Simulation summary

At the HSE06 level, the N_O–Al_Hf center in polar orthorhombic hafnium oxide [Pca21, #29] (global-minimum configuration found for each charge state) (remark: the supercell may bias an open shell's anisotropy; not checked against measurements) shows a lowest principal value of the elastic dipole (positive if it expands the crystal) (charge +3, Fermi level at the valence band top) of -0.2 eV, a middle principal value of the elastic dipole (positive if it expands the crystal) (charge +3, Fermi level at the valence band top) of 2.9 eV and a highest principal value of the elastic dipole (positive if it expands the crystal) (charge +3, Fermi level at the valence band top) of 8.0 eV.